DFT results

| compound | symmetry | system | method | remark | result |
|---|---|---|---|---|---|
| NEt3 adsorbed on amorphous SiO2 with 4.1 Si-CH3 per nm² | - | molecularly adsorbed at 0.69 per nm² | RPBE-D3//r2SCAN+rVV10 | not checked against measurements; one small patch, and a learned potential made the glass | adsorbate binding energy Eb (more negative = stronger binding) -0.60 eV |
| CoSi | P2₁3, #198 | vanadium substituting for Si | DFT-r2SCAN | - | ΔV_rel, 216-site supercell 2.5 Å3; nearest defect atom–Co distance 2.35 Å; off-center displacement of the V defect atom 0.06 Å; Bader charge of the V defect atom 1.13 e |